DFT results

| crystal | symmetry | system | functional | remark | volume [Å³/atom] |
|---|---|---|---|---|---|
| CuZn5Ga4 | R-3m | - | PBEsol | - | 15.1 |
| Al$_3$Ga$_4$As$_7$ | P1 | - | SevenNet-0+D3(BJ) (machine-learned potential) | - | 22.8 |
| RbIrS2 | P63/mmc | - | HSE06 | - | 20.9 |
| Nb$_3$WC$_2$N$_2$ | P3m1 | - | BEEF-vdW | - | 11.0 |
| Pt4HgCu5 | P4/mmm | - | PBEsol | - | 13.7 |
| Co$_3$AlRu$_3$ | R3m | uniaxially strained by -1.2% along [0001] | r2SCAN | not the ground state; doubtful | 12.8 |
| Cu$_2$Ni$_2$Co | P$\bar{3}$m1 | - | r2SCAN | - | 10.9 |
| Zn$_4$PbTe$_5$ | R$\bar{3}$m | - | r2SCAN | - | 25.5 |